At the r2SCAN level, Ag4FeCo3O8 (space group R-3m) shows a largest spin moment on one atom of 4.090 μB.